{"compound": "otherwise H-terminated Si(001)-2×1", "system": "band of the rock of GeH3 bonded to Ge (4 modes per cell) at the reacting site after the step Ge2H6(g) → GeH3* + GeH3* (at neighbouring atoms of two dimers in one row (bare Ge and bare Ge)), 2.4 nm² cell", "method": "rev-vdW-DF2", "remark": "not checked against measurements; the product may have lower forms", "integrated IR absorption intensity per cell, polarised along the surface normal [km/mol]": 1.8}